Simulation summary

## diamond(111), with one H on each top C atom, after adsorbing 6.8 HF per nm², cell area 0.88 nm²
HSE06//r2SCAN+rVV10 results
remark: a rebuilt layer, which a real surface needn't reach; r2SCAN+rVV10 missed its lab check on level shifts
vacuum-level shift ΔE_vac from the unmodified surface, with the slab-interior potential as reference: 0.97 eV

## tetragonal SrTiO3(001) with a TiO2 top layer, initially bare, after 14.9 HF per nm² are adsorbed, cell area 1.21 nm²
RPBE//r2SCAN+rVV10 results
remark: a rebuilt layer, which a real surface needn't reach
vacuum-level shift ΔE_vac from the unmodified surface, with the slab-interior potential as reference: 0.30 eV

## β-Si3N4(0001) (6.0 OH/nm², 6.0 NH/nm²) after Br substitution of 4.0 OH/nm², cell area 1.50 nm²
RPBE//r2SCAN+rVV10 results
remark: the starting surface has a lower form
vacuum-level shift ΔE_vac from the unmodified surface, with the slab-interior potential as reference: -0.16 eV

## HBr-dosed m-WO3(001), initially clean, at an uptake of 2.8 HBr nm⁻², cell area 1.08 nm²
rev-vdW-DF2//r2SCAN+rVV10 results
vacuum-level shift ΔE_vac from the unmodified surface, with the slab-interior potential as reference: -0.01 eV

## Ge(100)-(2×1), with one H on each dimer atom, after replacing 3.1 H per nm² by F, 1.28 nm² cell
rev-vdW-DF2//r2SCAN+rVV10 results
remark: r2SCAN+rVV10 missed its lab check on level shifts
vacuum-level shift ΔE_vac from the unmodified surface, with the slab-interior potential as reference: 1.13 eV

## restructured fluorinated hexagonal La2O3(0001) bearing F, with 1.7 O per nm² each replaced by 2 F, cell area 1.20 nm²
RPBE//r2SCAN+rVV10 results
vacuum-level shift ΔE_vac from the unmodified surface, with the slab-interior potential as reference: 0.30 eV

## a rearranged form of amorphous Al2O3 with OH, after adsorbing 1.8 HF per nm², 1.11 nm² cell
HSE06//r2SCAN+rVV10 results
remark: a rebuilt layer, which a real surface needn't reach; one patch of a glass that a learned potential made
vacuum-level shift ΔE_vac from the unmodified surface, with the slab-interior potential as reference: 0.46 eV

## AlN(10-10) surface carrying 8.6 adsorbed fluorine atoms per nm², with no adsorbates beforehand, cell area 0.93 nm²
HSE06//r2SCAN+rVV10 results
remark: a rebuilt layer, which a real surface needn't reach
vacuum-level shift ΔE_vac from the unmodified surface, with the slab-interior potential as reference: 3.41 eV